formula & symmetry & experimental value & theory & result \\
\hline
Zr2PbSi3 & Pmmn, no. 59 & - & r²SCAN & mass per unit volume 6.85 g/cm3; E_hull (compound itself excluded from the hull) 298 meV atom⁻¹; crystal binding energy relative to isolated atoms 5.06 eV/atom; electronic density of states at the Fermi level N(EF) 0.30 per eV per atom \\
Ca2Pd2In & C2/c, no. 15 & - & r²SCAN & mass per unit volume 5.91 g/cm3; E_hull (compound itself excluded from the hull) -35 meV atom⁻¹; crystal binding energy relative to isolated atoms 3.72 eV/atom; electronic density of states at the Fermi level N(EF) 0.28 per eV per atom \\
Lu5Co2B6 & R-3m, no. 166 & - & r²SCAN & mass per unit volume 9.60 g/cm3; E_hull (compound itself excluded from the hull) 42 meV atom⁻¹; crystal binding energy relative to isolated atoms 5.80 eV/atom; electronic density of states at the Fermi level N(EF) 0.43 per eV per atom \\
MnCoGe & Pnma & - & r²SCAN & mass per unit volume 7.95 g/cm3; E_hull (compound itself excluded from the hull) 22 meV atom⁻¹; crystal binding energy relative to isolated atoms 4.15 eV/atom; electronic density of states at the Fermi level N(EF) 0.16 per eV per atom \\
Y3GeS2 & P-3m1, no. 164 & - & r²SCAN & mass per unit volume 4.89 g/cm3; E_hull (compound itself excluded from the hull) 64 meV atom⁻¹; crystal binding energy relative to isolated atoms 5.57 eV/atom; electronic density of states at the Fermi level N(EF) 0.29 per eV per atom \\
SnSbTe3 & R3m, no. 160 & - & r²SCAN+rVV10 & mass per unit volume 6.45 g/cm3; E_hull (compound itself excluded from the hull) 10 meV atom⁻¹; crystal binding energy relative to isolated atoms 2.93 eV/atom; electronic density of states at the Fermi level N(EF) 0.52 per eV per atom \\
La2Ir4ZnGe3 & P-4m2 & - & r²SCAN & mass per unit volume 11.85 g/cm3; E_hull (compound itself excluded from the hull) -9 meV atom⁻¹; crystal binding energy relative to isolated atoms 5.75 eV/atom; electronic density of states at the Fermi level N(EF) 0.61 per eV per atom \\
Ba6Ga3O & Cmc2_1, no. 36 & - & r²SCAN & mass per unit volume 4.32 g/cm3; E_hull (compound itself excluded from the hull) 90 meV atom⁻¹; crystal binding energy relative to isolated atoms 3.13 eV/atom; electronic density of states at the Fermi level N(EF) 0.36 per eV per atom \\
BiThTe & P4/nmm, no. 129 & - & r²SCAN+rVV10 & mass per unit volume 10.13 g/cm3; E_hull (compound itself excluded from the hull) -32 meV atom⁻¹; crystal binding energy relative to isolated atoms 4.89 eV/atom; electronic density of states at the Fermi level N(EF) 0.48 per eV per atom \\
VO2(B) & C2/m, no. 12 & density 4.05 g/cm³ (VO2(B)); VO2 (monoclinic, P21/c): cohesive energy 5.9241 eV per atom (0 K) & r²SCAN & mass per unit volume 4.07 g/cm3; E_hull (compound itself excluded from the hull) -12 meV atom⁻¹; crystal binding energy relative to isolated atoms 6.09 eV/atom \\
InAl3As4 & P-43m, no. 215 & - & r²SCAN & mass per unit volume 4.26 g/cm3; E_hull (compound itself excluded from the hull) 11 meV atom⁻¹; crystal binding energy relative to isolated atoms 3.64 eV/atom \\
AgInSnSe4 & I-4, no. 82 & - & r²SCAN+rVV10 & mass per unit volume 5.49 g/cm3; E_hull (compound itself excluded from the hull) 16 meV atom⁻¹; crystal binding energy relative to isolated atoms 3.33 eV/atom \\